r2SCAN+rVV10 predicts that the band of the rock of CH2 bonded to C and N (mixed with the skeletal bend at CH2 bonded to two C; the 4th highest in wavenumber of 4 such; one mode per cell) at the reacting site after the step O-H* + SiMe3(NC4H8) → O-SiMe2(NC4H8)* + CH4 on α-cristobalite SiO₂(101) surface with 4.9 single silanol groups per nm² (1.6 nm² cell) (remark: not checked against measurements; the product may have lower forms) has an IR intensity per cell from the dynamic dipole normal to the surface of 0.4 km/mol.
r2SCAN ΔSCF gives the barium-hydrogen pair (Ba_Hf–Hᵢ) in monoclinic HfO₂ (charge -1, atom: O with 1 H at 0.98 Å, 2 Hf at 2.16 to 2.20 Å, 1 O at 2.56 Å and 1 Ba at 2.61 Å, 1.0 Å from the defect) (remark: such values missed their lab check) an O 1s binding energy shift with respect to the corresponding site in the pristine bulk of 1.56 eV, an O 1s BE shift referenced to the mean over O sites in the pristine host of 1.32 eV, an initial-state component of the oxygen 1s XPS chemical shift, referenced to the same crystallographic site in the defect-free host of 0.87 eV and a screening contribution to the O 1s binding-energy shift with respect to the corresponding site in the pristine crystal of 0.69 eV.